1. O at an interstitial site in a-InGaZnO₄, site hosting a peroxide anion at net defect charge 0, cation–O distances 1.88 Å (Ga) and 1.98 Å (Zn) for one atom, 2.02 Å (Zn) and 2.45 Å (In) for the other: DFT-HSE06 (remark: a learned potential made the glass; not checked against measurements, and a related check on crystals missed; the RPA puts such levels lower in energy; one site in one model; includes a lasting rearrangement of the glass) Ec − ε(2-/0) 1.18 eV